Calculated properties

Crystal  Symmetry  System  Functional  Remark  Result  experiment
Ca4Ru2O9  P21/c  (10-1) surface, ending in O over Ca3O, from the bulk band edges  HSE06  -  EA 2.68 eV  -
KSmF4 (102) surface  Pnma, orthorhombic  F-terminated, with KF beneath, from the bulk band edges  r2SCAN  4f levels left out  EA -0.31 eV  -
CaZnSn (10-12) surface  P63mc, hexagonal  Zn-terminated, with Sn and 2 Ca beneath  r2SCAN  -  work function Φ 3.60 eV  -
MgCd2Se2S  Cmc21, orthorhombic  neutral Mg vacancy defect (Vac_Mg), Mg-rich chemical potentials  r2SCAN+rVV10  -  E_f 5.48 eV  -
Y6MnSi2S14 (10-10) surface  P3, trigonal  S-terminated, with S and Y beneath, from the bulk band edges  HSE06  -  EA 3.66 eV  -
Sr3Ga2O6  I4/mmm  neutral Ga vacancy, Ga-rich  r2SCAN  -  E_f (unrelaxed) 9.69 eV  -
Ag4Bi2O5 (100) surface  Pnna, orthorhombic  O-terminated, with Ag beneath, from the bulk band edges  HSE06  -  EA 4.03 eV  -
Cu2ZnGe0.5Sn0.5S4  I-42m, tetragonal  substitutionally disordered alloy  r2SCAN  -  mean atomic volume 19.2 Å³ per atom  -
TiSn7O16  Immm  interstitial Sn  r2SCAN with HSE06 band edges  further charges may be stable  unpaired-spin count for q = +4 0.00; unpaired-spin count for q = +3 1  -
15R-ZnS  -  Fe at the Zn position (Fe_Zn), Wyck. 3a, frac. coords. 0 0 0.27  r2SCAN with HSE06 band edges  -  ε(+/0) − E_v 1.07 eV; E_c − ε(+/0) 2.36 eV; ε(0/−) − E_v 2.89 eV; E_c − ε(0/−) 0.53 eV  ZnS (phase not stated): defect level above the valence band = 1.75 eV (for Fe, single donor (0/+))
Ag  Fm-3m  (110) surface, ending in half a plane of Ag over Ag  r2SCAN  -  outward displacement of the outermost Ag atoms relative to the slab centre -0.17 Å  -
CsCl-type YIn (111) surface  -  In-terminated, with Y beneath  r2SCAN  -  work function Φ 4.26 eV  -